DFT results

1. HfO₈Si₂Ti (space group Imm2, #44): SevenNet-l3i5 (machine-learned potential) (remark: doubtful: the cell and its end members may not have kept one structure) formation energy referenced to the Immm phases of TiSi₃O₈ and Hf₃TiO₈ 77.73 meV per atom